HSE06 on r2SCAN geometries gives an In atom (bonded to 6 O; 3.84 Å from the defect) at an O vacancy (charge 0; the missing O was bonded to 3 In; nearest metals In at 1.9 Å, In at 2.4 Å, In at 3.1 Å, In at 3.7 Å and In at 3.8 Å) in amorphous In2O3 (remark: such values missed their lab check, which had only other elements; a learned potential made the glass; the structure isn't a minimum in HSE06; it may ionize in a larger cell; includes a lasting rearrangement of the glass) a quadrupole coupling C_Q of ¹¹⁵In of 64 MHz.
B2GP-PLYP-D3(BJ)//ωB97X-D3(BJ) gives the gas-phase ion-pair formation e⁻ + SbHBr → SbBr⁺ + H⁻ + e⁻ (remark: not checked against measurements) a thermochemical threshold energy at 0 K of 10.08 eV.
r2SCAN with semicore states gives an O atom (bonded to 2 In, 1 Ga and 1 Zn at 1.82 to 2.49 Å) in reduced-density amorphous InGaZnO₄ (ρ = 5.53 g cm⁻³) (defect-free, quenched sample 2) (remark: such values missed their lab check; a learned potential made the glass) a quadrupole coupling C_Q of ¹⁷O of 2.96 MHz.
r²SCAN gives silicon incorporated on the hafnium sublattice paired with nitrogen incorporated on the oxygen sublattice in monoclinic ZrHfO₄ (Pc) (polar orthorhombic phase, Hf and Zr in alternate (001) planes, charge -1, on the O site with 2 Hf at 2.12 to 2.24 Å and 2 Zr at 2.15 to 2.26 Å) a Bader charge of O (mean over 2 atoms 2.0 Å from the defect's centre) of -1.51 e, a Bader charge of O (one atom 2.3 Å from the defect's centre) of -1.50 e, a Bader charge of O (one atom 2.5 Å from the defect's centre) of -1.27 e, a Bader charge of O (one atom 2.6 Å from the defect's centre) of -1.28 e, a Bader charge of Zr (one atom 2.9 Å from the defect's centre) of 2.64 e and a Bader charge of Zr (one atom 3.0 Å from the defect's centre) of 2.62 e.
ωB97M-V/SMD//B3LYP-D4 gives the first intermediate in the aqueous cleavage of the Si-O bond of Si(OSiH3)3-OSiH3 (a cluster model of SiO2) by acid hydrolysis with H3O⁺ (3 further explicit waters, etchant at 1 mol/L, associative path; at this point: adduct) a Si-O Wiberg bond order (bond to the leaving group) of 0.70, an intrinsic atomic orbital charge on the central Si of 1.87 e and an intrinsic atomic orbital charge on the leaving O of -1.00 e.
r2SCAN-D4//ωB97X-D3(BJ) predicts that the gas-phase dissociative ionization e⁻ + c-C4HF7 → C4HF6 (SMILES F[C]1C(F)C(F)(F)C1(F)F) + F⁺ + 2 e⁻ (parent molecule: heptafluorocyclobutane) has a thermochemical threshold energy at 0 K of 22.27 eV.
r²SCAN gives a Ga atom (bonded to 4 O and 1 H; to 4 O without the defect; 1.83 Å from the defect) at interstitial H (charge -1; as H on metal; nearest metals In at 1.8 Å, Ga at 1.8 Å, Zn at 2.8 Å, Ga at 3.0 Å and In at 3.1 Å) in amorphous In-Ga-Zn oxide (In:Ga:Zn = 2:3:1) (remark: not checked against measurements; a learned potential made the glass; usually not the lowest form at this charge; without the cell's charged background, about 0.2 eV higher per unit of positive charge; with the core hole its sign may differ) an initial-state Ga 1s binding-energy shift (relative to its element's mean in the defect-free film) of -0.13 eV and an initial-state Ga 1s binding-energy shift (relative to the same atom without the defect) of -0.11 eV.
GGA-PBEsol gives F atom adsorption on the (110) surface of cubic Mo (Im3̄m) (unreconstructed, with the step along [1-11], on the vicinal (5 4 -1) surface with terraces 11.5 Å wide, one F per 8.1 Å of step, with F in the terrace's middle, bonded to 3 Mo of the terrace) a height above the unrelaxed terrace of 1.41 Å and a shortest F-Mo distance of 2.12 Å.
rev-vdW-DF2 predicts that BHCl₂ on Ni(111) (remark: this method missed its lab check) has an adsorption energy (negative if bound) of -1.52 eV and a formation energy (against HCl(g), BH3(g) and H2(g)) of -3.30 eV.
DD-r2SCAN predicts that interstitial hydrogen paired with tungsten incorporated on the hafnium sublattice in monoclinic HfO₂ (in its lowest form at each charge) (remark: not checked against measurements) has a relaxation volume (charge -1, Fermi level at the valence band top) of 4.2 Å³ and a relaxation volume (charge -1, Fermi level at the conduction band bottom) of 3.0 Å³.
HSE06 ΔSCF on r2SCAN+rVV10 geometries gives an Al atom (bonded to 3 O) of gaseous trimethoxoaluminium (Al(OMe)3) (isolated molecule) (remark: its lab check passed, but lacked some of these elements; its calibration, in a metal, may not carry over) a core-level Al 2p3/2 binding energy (from the vacuum level, calibrated to one measured line) of 80.27 eV.
HSE06 ΔSCF on r2SCAN geometries gives germanium incorporated on the silicon sublattice paired with carbon incorporated on the silicon sublattice in beta-Si₃N₄ (charge -2, atom: C with 3 N at 1.48 to 1.51 Å and 1 Si at 1.94 Å, part of the defect) (remark: such values missed their lab check) a core-level C 1s binding-energy shift (relative to C on Si's site at charge 0) of -4.78 eV.